Simulation summary

compound; system; method; volume per atom [A^3/atom]
Hf2CS MAX phase; -1% biaxial strain in the (0001) plane; r2SCAN; 15